1. 4H-SiC, barium substitutional on silicon, 4H polytype, quasicubic silicon site, -2 charge state, without phonon-electron scattering, orientational average: PBEsol (partly with r2SCAN force constants) + T-matrix and Boltzmann transport (remark: the same calculation in r2SCAN missed its lab check on dopants that give free carriers; the defect's scattering is probably a little low; from a small supercell, whose images affect the defect strongly) k_L (300 K, defect conc. 1e17 cm⁻³) 421 W m⁻¹ K⁻¹, 300 K lattice thermal conductivity at a defect density of 1E18 cm-3 394 W m⁻¹ K⁻¹, k_L (300 K, defect conc. 1e19 cm⁻³) 285 W m⁻¹ K⁻¹, κ_L at 300 K with 1 × 10²⁰ defects/cm³ 118 W m⁻¹ K⁻¹